Computed values

Calculations on a (001)-oriented orthorhombic yttrium indate surface (5.5 Å film) with HISS yield an ionization potential (IP) of 7.31 eV.
Calculations on a (110)-oriented ZrMoO4 surface [I41/amd] (8.8 Å film) with DFT-LDA (remark: doubtful) yield an ionization potential (IP) of 3.90 eV.
Calculations on a (100)-oriented BaMgS2 surface [Pnma] (7.1 Å film) with EV93 yield an ionization potential (IP) of 4.80 eV.
Calculations on a (010)-oriented TlHfS2Cl surface [P21/m] (12.8 Å film) with HSE06 hybrid DFT yield an ionization potential (IP) of 6.14 eV.
With DFT (PBEsol), we obtain for the (110) surface of MgBeSe2 [I-42d] (8.0 Å film) an ionization potential (IP) of 6.14 eV.
With r2SCAN meta-GGA, we obtain for a (110)-oriented ThNiSi surface [I41md] (4.3 Å film) an ionization potential (IP) of 3.20 eV.
With HLE17, we obtain for a nanosheet of Pt3PdS8 [R-3m] (1 layer) an ionization potential (IP) of 7.85 eV.
With r²SCAN+D3(BJ)-ATM, we obtain for a (100)-oriented KZrF5 surface [Immm] (10.4 Å film) an ionization potential (IP) of 8.36 eV.
Calculations on a (110)-oriented Cu2HgGeSe2Te2 surface [Fmm2] (6.0 Å film) with HSE12 yield an ionization potential (IP) of 5.84 eV.
Calculations on a (11-20)-oriented Cd2ZnSSe2 surface [P3m1] (4.1 Å film) with r²SCAN+D4 yield an ionization potential (IP) of 6.09 eV.
Calculations on an iridium-for-rhodium substitution in a sheet of RhSbS3 (1 in 8) with DFT (PBEsol) yield an ionization potential (IP) of 4.99 eV.
Calculations on a sheet of HfSTe with rev-vdW-DF2 yield an ionization potential (IP) of 5.05 eV.